Computed values

formula & system & functional & remark & infrared intensity I$_⊥$ (per cell, field perpendicular to the surface plane) [km/mol] \\
\hline
amorphous InGaZnO$_4$ with 6.9 OH/nm² & band of the torsion of OH bonded to Ga (one mode per cell) at the reacting site before the step O-HfCl3* + H2O → O-HfCl2(OH)* + HCl (earlier: HfCl4 binds at O-H and loses Cl as HCl), lateral cell size 1.2 nm² & r2SCAN+rVV10 & not checked against measurements; one small patch, and a learned potential made the glass; other bonds also changed, which the equation doesn't show & 9.1 \\